| Compound | Symmetry | System | Method | Remark | Result |
|---|---|---|---|---|---|
| Ba2CuAu3P8 | C2 | - | DFT (r2SCAN) | - | mean distance from Au to its 2 nearest neighbours 2.361 Å; mean distance from Cu to its 2 nearest neighbours 2.230 Å |
| ZnPt4Hf2Mg | R-3m | - | hybrid DFT (HSE06) | - | computed band gap 0.00 eV |
| BaSb2Al2O7 | R32 | - | DFT-PBEsol | - | volume 17.1 Å³/atom |
| Al2ScYN4 | R3m | (11-20) surface plane, 6.2-Å-thick slab | hybrid DFT (HSE06) | - | mean distance to the nearest neighbour 1.966 Å; distance between the film's outermost nuclei 5.315 Å; shortest distance between two atoms 1.839 Å |
| AlMoTi2 | P4/mmm | (110) surface plane, 6.8-Å-thick slab | HSEsol+SOC | doubtful: it includes the strain energy of another functional's geometry | surface energy 2.52 J/m2 |
| BiNiF5 | C2/c | - | DD-r2SCANH | not the ground state | computed widest gap near the Fermi level 7.001 eV; computed gap between filled and empty levels 7.001 eV; largest spin moment on one atom 1.834 μB |
| MnRuIrGe | F-43m | - | hybrid DFT (HSE06) | - | computed band gap 0.00 eV |
| SnPd2Y | P6_3/mmc | (10-10) surface plane, 3.9-Å-thick slab | hybrid DFT (HSE06) | - | work function 3.53 eV |
| orthorhombic perovskite GaYO3 | - | - | MACE-MPA-0+D3(BJ) (machine-learned potential) | - | formation energy -2.96 eV/atom |
| AlLuMgO4 | R3m | neutral O vacancy (next to 1 Al), pure-element reservoirs, 28-atom supercell | PBEsol+D3(BJ) | doubtful: it includes the strain energy of another functional's geometry | formation energy 6.78 eV |
| Sc4Pd2AgIn | R-3m | (10-10) surface, 6.8 Å film | hybrid DFT (HSE06) | - | computed band gap 0.00 eV |
| Zn8S4Se3Te | Pmm2 | - | hybrid DFT (HSE06) | - | computed widest gap near the Fermi level 1.941 eV; computed gap between filled and empty levels 1.941 eV |